DFT results

Crystal & System & Theory & Remark & Work function difference (coated minus uncoated) [eV] \\
\hline
bare Rh(111) & ordered monolayer of the thiol C7H8S (R-SH → RS* + ½ H2, R = benzyl), 4.6 molecules per nm², 2 per cell & BEEF-vdW on rev-vdW-DF2 geometries & this kind of calculation missed its lab check; such changes were mostly too negative & -1.44 \\